formula, space group, system, method, surface energy [J/m2]
(110) cubic NiFeAs6 surface, Pn-3, treated as non-magnetic, r²SCAN, 1.18